Computed values

L10 CuNi, under biaxial strain of +4.5% in the (100) plane | PBE (remark: doubtful) | DOS within ~0.2 eV of E_F: 1.237 states/eV per atom | mean in-plane stress σ_∥ (positive = tensile): 11.78 GPa
ordered Cu3P1.5As0.5 in R-3m, no. 166 | PBEsol | DOS within ~0.2 eV of E_F: 0.603 states/eV per atom
MoTaTiW in Cmm2, no. 35 | PW91 | DOS within ~0.2 eV of E_F: 1.024 states/eV per atom
Ni2Si2Y in I4/mmm, no. 139, -0.8% uniaxial strain parallel to [100] | LDA | DOS within ~0.2 eV of E_F: 0.619 states/eV per atom
C2N3Ta3Zr2 in I4mm, no. 107 | r2SCAN | DOS within ~0.2 eV of E_F: 0.321 states/eV per atom
AuCuSn2 in P-3m1, no. 164, +3% uniaxial deformation along [1-100], cell otherwise fixed | PBEsol | DOS within ~0.2 eV of E_F: 0.331 states/eV per atom | energy relative to the unstrained structure: 5.872 meV per atom | axial stress under uniaxial loading (tensile positive): 3.275 GPa
Ba2FeO6V in Pmm2, no. 25, under biaxial strain of -4.5% in the (100) plane | PBEsol | DOS within ~0.2 eV of E_F: 0.267 states/eV per atom | spin polarisation of the electronic states near the Fermi level: -32.66 % | largest on-site spin moment: 2.610 μ_B | mean in-plane stress σ_∥ (positive = tensile): -8.073 GPa
Ge4NiPd2Pt in Pm, no. 6 | PBE | DOS within ~0.2 eV of E_F: 0.323 states/eV per atom
InNa in Fd-3m, no. 227 | PW91 | DOS within ~0.2 eV of E_F: 0.257 states/eV per atom | mean carrier speed at the Fermi energy: 7.334 10⁵ m/s
In4NP2Sb in P-4m2, no. 115 | PBEsol (remark: doubtful) | DOS within ~0.2 eV of E_F: 0.083 states/eV per atom
PtRu3 in Pm-3m, no. 221 | PBEsol | DOS within ~0.2 eV of E_F: 0.998 states/eV per atom | mean carrier speed at the Fermi energy: 5.884 10⁵ m/s | shear modulus (VRH average): 208.9 GPa | Hill Young's modulus E_H: 519.1 GPa | C11: 542.9 GPa | C44: 254.9 GPa
Al6TaTi in P4/mmm, no. 123 | PBEsol | DOS within ~0.2 eV of E_F: 0.277 states/eV per atom
LaMg in Pm-3m, on the lattice of LaHg | PBE | DOS within ~0.2 eV of E_F: 1.003 states/eV per atom | mean carrier speed at the Fermi energy: 3.634 10⁵ m/s
HfN4TiZr2 in Pmm2, no. 25, +0.75% uniaxial strain parallel to [100] | PW91 | DOS within ~0.2 eV of E_F: 0.376 states/eV per atom
CN3Ti4 in Cmmm, no. 65, under biaxial strain of +1.6% in the (010) plane | PBEsol | DOS within ~0.2 eV of E_F: 0.368 states/eV per atom | energy relative to the unstrained structure: 9.728 meV per atom | mean in-plane stress σ_∥ (positive = tensile): 10.06 GPa
Cd in I4/mmm, no. 139 | r2SCAN | DOS within ~0.2 eV of E_F: 0.299 states/eV per atom | mean carrier speed at the Fermi energy: 14.44 10⁵ m/s | shear modulus (VRH average): 11.55 GPa | Hill Young's modulus E_H: 32.28 GPa | C11: 50.26 GPa | C12: 48.40 GPa [lab value: Cd (P63/mmc): shear modulus 24.1 GPa; Cd (close-packed hexagonal, P63/mmc): Young's modulus 55 GPa]